Calculations on an O self-interstitial adjacent to a substitutional Nb impurity at the Zr site (O_{i}–Nb_{Zr}) in monoclinic zirconia (space group P21/c, no. 14) (spin-1/2 center with charge -2 and roughly C1 symmetry) with DD-PBE0 on HSE06 geometries yield a total niobium spin population of 0.77 electrons, a total oxygen spin population of 0.19 electrons and a total zirconium spin population of 0.04 electrons.

With HSE06 hybrid DFT, we obtain for a substitutional Pt impurity at the Ti site (Pt_{Ti}) in rutile (titanium dioxide) (charge +1, spin 1/2, about C1 symmetry, nucleus: Pt with 6 O at 1.90 to 1.99 Å, part of the defect, 1.9 Å from the atom with the most spin) (remark: transition-metal guests' couplings missed their lab check; the orbital term is left out, and may be large) an anisotropic ¹⁹⁵Pt hyperfine coupling constant b (A∥ = a + 2b) of -143 MHz.

Calculations on RhCl(CO)2 adsorbate on RhSi(011) in the MnP structure type (axis setting b < a < c), Si-terminated and precovered with 7.6 I atoms per nm² (slab cell with a surface area of 1.58 nm²) with optB88-vdW//rev-vdW-DF2 (remark: the same calculation in rev-vdW-DF2 missed its lab check on clean surfaces; it may split as it lands; it binds differently on the clean surface) yield an adsorption energy relative to that on the clean surface (positive = destabilized) of 2.02 eV.

Calculations on an ordered monolayer of the phosphonic acid C7H9O3P (R-PO(OH)2 → RPO3H* + ½ H2, R = benzyl) on bare (111)-oriented platinum surface (coverage 4.28 molecules nm⁻², 2 per surface cell) with BEEF-vdW on rev-vdW-DF2 geometries (remark: not checked against measurements) yield a per-molecule reaction energy ΔEr (from the uncoated surface and gaseous reactant, ΔEr < 0 favorable) of -0.33 eV and a work function of the unfunctionalized surface of 5.92 eV.

Calculations on SiBrN(CH3)2* → SiN(CH3)2* + Br* on the Si-terminated Mo5Si3(110) surface with RPBE//rev-vdW-DF2 yield an activation energy (Ea) relative to the adsorbed reactant state of 0.31 eV.

Calculations on the ligand transfer F* + TiCl4 → Cl* + TiFCl3, which hands Cl to the added Zr atom (originally bonded to 6 F; already with 2 Cl in place of as many F) on β-ZrF4(100) decorated with a single ZrF4 unit (1.54 nm² slab cell) with rev-vdW-DF2//r2SCAN+rVV10 (remark: not checked against measurements) yield an adsorption energy E_ads prior to reaction, with negative values for exothermic adsorption of -0.53 eV and an energy of the adsorbed product state with respect to the separated reactants of -0.09 eV.

With DD-RSH-CAM, we obtain for a substitutional Re impurity at the Al site (Re_{Al}) in zinc-blende aluminum arsenide (space group F-43m, no. 216) a highest stable charge q of 2 e and a lowest stable charge state of -1 e.

With r2SCAN meta-GGA, we obtain for a Zn atom (bonded to 5 O; 2.97 Å from the defect) at an O vacancy holding one H (charge -1; as H on metal; the missing O was bonded to 2 Ga and 1 Zn; nearest metals Ga at 1.7 Å, Zn at 2.0 Å, Ga at 2.5 Å, Zn at 3.0 Å and Ga at 3.1 Å) in amorphous Ga-Zn oxide (Ga:Zn = 2:1) (remark: not checked against measurements; a learned potential made the glass; metals trap two of the electrons; without the cell's charged background, about 0.2 eV higher per unit of positive charge; with the core hole its sign may differ) an initial-state Zn 1s core-level shift (CLS) from the mean Zn binding energy in the defect-free film of -0.17 eV and a Zn 1s BE shift (initial state only, same atom, defective minus pristine) of -0.05 eV.

Calculations on an O atom (bonded to 3 Ga at 1.84 to 1.96 Å) in amorphous-phase Ga2O3 (quenched structure 5, no defects) with LAK on r2SCAN geometries (remark: such values missed their lab check; a learned potential made the glass) yield a ¹⁷O quadrupole coupling constant (C_Q) of 5.67 MHz.

Calculations on a vacant Ga site adjacent to a substitutional Si impurity at the As site (Va_{Ga}–Si_{As}) in zinc-blende gallium arsenide (charge -1, spin 1/2, about Cs symmetry, nucleus: Ga with 4 As at 2.45 to 2.47 Å, 2.46 Å from the atom with the most spin) with PBEsol on HSE06 geometries (remark: this charge is never the stable one; not a gapped ground state in this method; the isotropic part lacks core polarization) yield a Fermi contact term for ⁶⁹Ga of -14.4 MHz and a Ga-69 dipolar hyperfine constant A_dip (A∥ = A_iso + 2A_dip) of 1.58 MHz.

Calculations on Se on a lattice site adjacent to S on a lattice site (Se_{Si}–S_{Si}) in diamond cubic silicon (lowest formation energy configuration for each q) with DD-r2SCAN yield a relaxation volume (charge state +1, electron reservoir at the VBM) of 5.0 Å3, a defect relaxation volume in charge state +1 at EF = E_CBM of 2.2 Å3, a ∂E^f/∂ε_biax, (001) plane, tensile ε > 0, q = +1, EF = VBM of -39 meV/%, a strain derivative of the defect formation energy for uniaxial stress along [110] (tensile strain positive), charge state +1, EF at the VBM, minimum over defect orientations of -60 meV/% and a strain coefficient of the formation energy (tension positive) for uniaxial loading along [110] with free lateral relaxation, most positive over orientations, charge +1, Fermi level at EV of 24 meV/%.

Calculations on a substitutional Si impurity at the B site adjacent to a substitutional Si impurity at the B site (Si_{B}–Si_{B}) in c-boron nitride (lowest formation energy configuration for each q) with r2SCAN meta-GGA (remark: not checked against measurements) yield a lowest principal value of the defect elastic dipole, q = +1, Fermi energy at the valence-band maximum (expansion positive) of 27.6 eV, an elastic dipole tensor, middle principal component, q = +1, EF at VBM, positive if the defect expands the lattice of 36.7 eV and a P_max(q = +1, EF = E_VBM), largest eigenvalue of the elastic dipole tensor (positive = expansion) of 38.2 eV.

With PBEsol on HSE06 geometries, we obtain for Hf on Al's site next to a vacancy of Al in alpha-Al2O3 (space group R-3c) (charge -3, spin 1/2, about C1 symmetry, nucleus: Al with 6 O at 1.86 to 1.95 Å, part of the defect, 3.58 Å from the atom with the most spin) a Voronoi atomic spin population ρ of 0.001 electrons.

Calculations on S on a lattice site adjacent to C on a lattice site (S_{Ge}–C_{Ge}) in diamond-cubic germanium (space group Fd-3m, no. 227) (expt. lattice, charge state +1, total spin 1/2, point group ≈ C3v) with PBEsol on HSE06 geometries yield a total carbon spin population of 0.36 electrons, a total germanium spin population of 0.63 electrons and a total sulfur spin population of 0.02 electrons.

Calculations on InSb (space group F-43m) doped with 4.5×10²⁰ cm⁻³ Hg occupying 3.12% of the In sublattice (neutral dopants in a periodic supercell, lattice constants fixed at the undoped r2SCAN+rVV10 values, without SOC) with r2SCAN meta-GGA (remark: not checked against measurements) yield a Fermi level depth below the valence band maximum (undoped host, rigid-band approximation, same hole concentration) of 0.200 eV and a Fermi-level density of states N(EF) for the same number of holes in rigid host bands of 3.6e+21 per eV per cm³.

Calculations on diffusion of the pair of substitutional P and a vacancy on Al sites along the Σ3 (111)[1-10] symmetric tilt grain boundary in CsCl-type RhAl with r2SCAN meta-GGA (remark: not checked against measurements) yield an Em along [1-10] of 1.64 eV, an Em along [11-2] of 1.64 eV, a lowest activation energy for migration along the boundary minus that in the bulk of -0.80 eV and a migration barrier in the easiest direction minus the bulk's, plus the segregation energy of -2.58 eV.

Calculations on the band of the antisymmetric deformation of CH3 bonded to Ga (4 modes per cell) at the reacting site before the step O-GaMe2* + H2O → O-GaMe(OH)* + CH4 (earlier: GaMe3 binds at O-H and loses Me as CH4) on amorphous InGaZnO4 with a surface OH density of 6.9 nm⁻² (1.2 nm² per periodic cell) with rev-vdW-DF2 (remark: not checked against measurements; one small patch, and a learned potential made the glass) yield an IIR per cell (E ⊥ surface) of 3.2 km/mol.

Calculations on the gas-phase dissociation SbH2(OSiMe3)⁺ (in loosely held pieces) → SbH2 + OSiMe3⁺ (rearranged) with ωB97M-V//ωB97X-D3(BJ) (remark: not checked against measurements) yield a 0 K dissociation energy of 1.03 eV.

Calculations on the etch step (*O)3Si(OCH3) + H2O(g) → (*O)3Si(OH) + CH3OH(g) (H2O replacing OCH3) on low-cristobalite SiO2(101) with 4.9 OCH3 per square nanometre (A_cell = 1.63 nm²) with rev-vdW-DF2//r2SCAN+rVV10 (remark: r2SCAN+rVV10 missed its lab check on barriers) yield an energy barrier from the adsorbed reactants to the transition state of 1.43 eV, a barrier height relative to the separated reactants of 1.01 eV and a transition-state energy relative to the adsorbed products of 1.22 eV.

With DD-PBE0 on HSE06 geometries, we obtain for a substitutional Ti impurity at the Hf site adjacent to a substitutional Si impurity at the Hf site (Ti_{Hf}–Si_{Hf}) in monoclinic hafnium oxide (space group P21/c, no. 14) (charge +1, spin 1/2, about C1 symmetry, nucleus: O with 3 Hf at 2.06 to 2.16 Å, 2.57 Å from the atom with the most spin) (remark: a lower, rearranged state exists) a ¹⁷O isotropic hyperfine coupling constant of -4.51 MHz, a ¹⁷O anisotropic hfi parameter (A∥ − a)/2 of -2.23 MHz, a ¹⁷O quadrupole coupling constant of -1.05 MHz and a Voronoi atomic spin population ρ of 0.011 electrons.

Calculations on the gas-phase oxidative addition CoH(PF3)3 + H2 → CoH3(PF3)3 with ωB97M-V//ωB97X-D3(BJ) (remark: this method missed its lab check on activation energies) yield a ΔHTS (298 K, singlet, step 2 of 2, vs. separated reactants) of -77.1 kJ/mol.

With r2SCAN on r2SCAN+rVV10 geometries, we obtain for intact adsorbed HfBr4 on bare (0001)-oriented cobalt surface (surface concentration Γ = 1.19 nm⁻²) a work function of the adsorbate-covered surface of 4.59 eV.

With ωB97X-D3(BJ), we obtain for the gas-phase silylation Co(EtCp)2 + SiH4 → Co(EtCp)(SiH3) + EtCpH (EtCpH: 1-ethylcyclopentadiene) an entropy of the doublet transition state relative to the separated reactants at 298 K and 1 bar of -149.6 J/(mol K) and a change in zero-point energy on going from the free reactants to the doublet transition state of 4.4 kJ/mol.

With PBEsol on HSE06 geometries, we obtain for a Ga vacancy (charge 0; spin moment 3 μB; 6.1 Å into the GaN from the interface at the Ga face (0001) of GaN; nearest its centre are N at 2.0 Å, N at 2.2 Å and N at 2.2 Å) in a stack of Al2O3/GaN(0001) (remark: atoms' shifts narrowly missed their lab check; one small model of the interface; the glass has partly ordered) a defect-induced initial-state ΔEB(N 1s) for one atom at a distance of 2.0 Å from the defect center of -0.11 eV, an initial-state ΔBE(N 1s) due to the defect (avg. of 2 atoms, lower ΔBE of 2 site types 2.2 Å from defect center) of 0.23 eV, an initial-state N 1s BE shift due to the defect for the atom with the higher of 2 distinct values 2.2 Å from its center of 0.29 eV, a defect-induced initial-state ΔEB(Ga 2p) for one atom at a distance of 3.1 Å from the defect center of -0.10 eV, an initial-state ΔBE(Ga 2p) due to the defect (avg. of 9 atoms, lower ΔBE of 2 site types 3.2 Å from defect center) of -0.08 eV and a defect-induced Ga 2p core-level binding energy shift (initial-state approximation, mean of 2 atoms at 3.2 Å from the defect centre, higher-valued of 2 groups there) of -0.04 eV.